Calculations on Cu3Au2Sn (space group #12) with DFT (PBEsol) (remark: doubtful: the cells may differ in a second way, such as a distortion that only some of them made, so their differences needn't come from the stated change) yield a mean bond length at the Cu site for 12-fold coordination of 2.744 Å and a mean bond length at the Au site for 12-fold coordination of 2.845 Å.
With PET-OMAD-S (machine-learned potential), we obtain for SrPt4Ag (space group #216) a VRH Poisson's ratio of 0.311, a vL (polycrystal) of 3.997 km s⁻¹, a transverse elastic wave velocity in the polycrystal of 2.092 km s⁻¹ and a Debye temperature derived from elastic moduli of 265.8 K.